First-principles data

With PET-OMat-S+D3(BJ) (machine-learned potential), we obtain for HfZrO4 [P21/m] (-1.6% biaxial strain in the (001) plane) a volume per atom of 10.9 Å3/atom.

With r2SCAN+rVV10, we obtain for NbTaAl2Ca4O12 [I4/mmm] a volume per atom of 11.5 Å3/atom.

Calculations on monoclinic sodium carbonate ((010) biaxial strain, ε∥ = +2%, ε⊥ = 0) with DFT-PBEsol yield an electron effective mass m* of 0.61 mₑ.

With DFT-PBEsol, we obtain for ZrHfBa2O6 [P4/mmm] (under uniaxial strain of +2.25% in the [001] direction, other dimensions fixed) a calculated band gap of 3.17 eV.